Calculated properties

- hexagonal AgAl5Cu [No. 187]: PBEsol density of electronic states g(E) within roughly 0.4 eV on either side of the Fermi level 0.329 states/eV per atom
- orthorhombic W3TeO12 [No. 38]: PBEsol calculated electronic band gap 1.36 eV
- InBP2 [P-4m2]: rSCAN hole effective mass m_h* harmonically averaged over directions 0.215 mₑ
- RuIrCo2 [C2/m], +0.8% uniaxial strain along [010]: PBE density of electronic states g(E) within roughly 0.2 eV on either side of the Fermi level 1.461 states/eV per atom, average band velocity magnitude at E_F 3.286 10⁵ m/s, spin polarization P close to the Fermi level -9.00 %, max. atomic spin moment m_s 1.234 μ_B, E(ε) − E(0) 0.959 meV per atom, stress along the uniaxial loading direction (positive for tension) 3.052 GPa
- trigonal YScAlN3 [No. 156]: PBE0 calculated min. direct gap 3.358 eV
- hexagonal CoRu2Cu [No. 187]: PBE calculated electronic band gap 0.00 eV
- monoclinic ZnTiTeO6 [No. 8]: LDA formation energy per atom -2.03 eV atom⁻¹
- orthorhombic RbCo2F7 [No. 65]: PBE+U lattice parameter a 6.152 Å, b-axis lattice constant 11.14 Å, unit cell dimension c 3.920 Å
- chalcopyrite AgGaSe2: HSE06 calculated electronic band gap 1.23 eV; vs experiment: band gap 1.8 eV (chalcopyrite, 298 K, direct)
- monoclinic Ba2LaTaO6 [No. 12], -1% biaxial strain in the (001) plane: PBEsol lattice parameter a 10.37 Å, b-axis lattice constant 6.000 Å, unit cell dimension c 6.167 Å, ρ 7.248 g/cm³, ⟨d_NN⟩ 2.177 Å, minimum first-shell distance around O 2.000 Å
- W2TeO9 [Cmmm]: PBE (remark: doubtful) effective mass of electrons 0.26 mₑ
- tetragonal Hf3SnO8 [No. 115], at 12 GPa: PET-OMat-S (machine-learned potential) cell volume per atom 10.8 Å3/atom
- orthorhombic Ti3MoAl8 [No. 44], -2% uniaxial strain along [100]: PET-OMat-S (machine-learned potential) cell volume per atom 15.7 Å3/atom
- orthorhombic AuAlBr4 [No. 65]: PET-OMAD-S+D3(BJ) (machine-learned potential) lowest Γ-point phonon frequency excluding acoustic modes (imaginary reported as negative) -33.64 cm⁻¹
- Ti [Fm-3m]: PBEsol elastic constant C44 59.02 GPa, ν_VRH 0.352, aggregate compressional wave velocity V_P 5.854 km s⁻¹, polycrystalline transverse sound velocity 2.795 km s⁻¹, Θ_D (elastic) 366.6 K; vs experiment: Ti (P63/mmc): transverse speed of sound 3.1 km/s (isotropic); Ti (hcp, P63/mmc): longitudinal speed of sound 6021 m/s (polycrystal), Debye temperature 420 K (determined near 4 K); Ti (α (hcp), P63/mmc): Poisson's ratio 0.33 (293 K)
- rhombohedral ordered Ga0.4Al0.6As0.8P0.2 [No. 160]: SevenNet-0 (machine-learned potential) formation energy per atom -0.46 eV atom⁻¹